First-principles data

1. YZr2N(041) slab (Cmmm, #65): r²SCAN γ_surf 1.64 J/m^2
2. Ti4TaGe3(411) slab (I4/mcm, #140): r²SCAN γ_surf 2.03 J/m^2
3. Ba2PdPt(001) slab (P2_1/m, #11): r²SCAN γ_surf 0.36 J/m^2
4. Hf3Ge (P42/n), (310) surface: r²SCAN γ_surf 2.03 J/m^2
5. WB3(11-24) slab (P6_3/mmc, #194): r²SCAN γ_surf 2.97 J/m^2
6. Mg2Ni3Pt(10-14) slab (R-3m, #166): r²SCAN γ_surf 1.83 J/m^2
7. KAuIn2S4(01-12) slab (P-3m1, #164): r2SCAN+rVV10 γ_surf 0.39 J/m^2
8. Cd3AsTe2 (Cmc21), (110) surface: r2SCAN+rVV10 γ_surf 0.31 J/m^2
9. FeSi-type RuSi (P213), (321) surface: r²SCAN (remark: may be polar) γ_surf 2.54 J/m^2
10. Cs2NaYBr6(100) slab (P2_1/c, #14): r²SCAN γ_surf 0.19 J/m^2
11. Mg2Zr(0001) slab (P-3m1, #164): r²SCAN γ_surf 0.77 J/m^2
12. LiSrAl2N3(11-22) slab (P6_3/mmc, #194): r²SCAN (remark: may be polar) γ_surf 0.75 J/m^2
13. Mg11BeSnSi11As24(1-12) slab (P1, #1): r²SCAN γ_surf 0.73 J/m^2
14. CsCl-type NiBe(310) slab, non-spin-polarized: r²SCAN γ_surf 2.78 J/m^2
15. YAcO3(100) slab (Pnma, #62): r²SCAN γ_surf 1.09 J/m^2
16. Cs2Zn13Al2 (P321), (0001) surface: r2SCAN+rVV10 γ_surf 0.17 J/m^2
17. YNiSn3(101) slab (Cmmm, #65), non-spin-polarized: r²SCAN γ_surf 0.91 J/m^2
18. L21 Ni2TaAl(211) slab, non-spin-polarized: r²SCAN γ_surf 2.50 J/m^2
19. Al5Si18C20PN4(100) slab (P1, #1): r²SCAN (remark: may be polar) γ_surf 3.47 J/m^2
20. Ta6MoN7 (P-6), (10-10) surface: r²SCAN γ_surf 2.81 J/m^2
21. Li2MgSiSe4(112) slab (I-4, #82): r²SCAN γ_surf 0.55 J/m^2
22. Ge23RuN32(100) slab (P-43m, #215): r²SCAN (remark: may be polar) γ_surf 1.89 J/m^2
23. Mg5Sc2O8(103) slab (Immm, #71): r²SCAN γ_surf 1.65 J/m^2
24. Sc2C(01-12) slab (P-3m1, #164): r²SCAN γ_surf 1.26 J/m^2
25. CoSi4(001) slab (I4/mmm, #139), non-spin-polarized: r²SCAN γ_surf 1.44 J/m^2
26. AgReTe4(011) slab (P2_1/c, #14): r2SCAN+rVV10 γ_surf 0.78 J/m^2
27. half-Heusler HfPtSn(111) slab: r²SCAN γ_surf 1.76 J/m^2
28. RbKNaBiTe3(210) slab (P2_13, #198): r2SCAN+rVV10 (remark: perhaps lowered by a distortion) γ_surf 0.35 J/m^2
29. VCu(110) slab (P4/nmm, #129): r²SCAN γ_surf 2.01 J/m^2
30. K2Sc6Se9 (P-31m), (0001) surface: r²SCAN γ_surf 0.32 J/m^2
31. TlAlO2 (Pna21), (100) surface: r²SCAN γ_surf 1.03 J/m^2
32. KIn6As5Te2 (P-4m2), (001) surface: r²SCAN γ_surf 0.25 J/m^2